Simulation summary

* Ge1 O8 Si3 in P312, P312 order with 38% unlike pairs: PBEsol energy relative to the P3 order -0.615 meV/atom